Simulation summary

DFT-PBEsol run on ScGa2Al2N5 (R3m), +0.5% (0001) biaxial strain finished: lowest optical phonon frequency at Γ (imaginary shown as negative) = 65.04 cm-1